Calculated properties

PBE0 predicts that CdSiN2 in R3m has a calculated direct band gap of 1.122 eV.
HSE06@PBE predicts that HgMg$_{3}$S$_{3}$Se in #156 has a calculated direct band gap of 2.271 eV.
HSE06@PBE predicts that monoclinic WO3 in P21/c has a calculated direct band gap of 2.963 eV. As measured, it has a smallest direct gap of 3.5 eV (direct optical gap, photoelectrochemical).
GW (G0W0@PBE) gives CuLi$_{2}$NaO$_{2}$ in #107 ((001) in-plane biaxial strain of +3%) a calculated direct band gap of 4.333 eV.
PBE predicts that Ba$_{2}$HfO$_{6}$Zr in #123 (using the Pb$_{2}$ZrHfO$_{6}$ cell parameters) has a calculated direct band gap of 3.530 eV.
vdW-DF-C09 gives Ge3SnZr2O9 in Cmmm (at 12 GPa) a calculated direct band gap of 1.795 eV.
PBE predicts that germanium nitride in #220 ((111) in-plane biaxial strain of -0.75%) has a calculated direct band gap of 2.097 eV.
LDA+U gives HfO$_{7}$Sr$_{3}$Ti in #107 a calculated direct band gap of 2.440 eV.